Simulation summary

r2SCAN+U predicts that Ba$_{2}$NpVO$_{6}$ (#12) has a net spin moment of 0.00 Bohr magnetons per atom.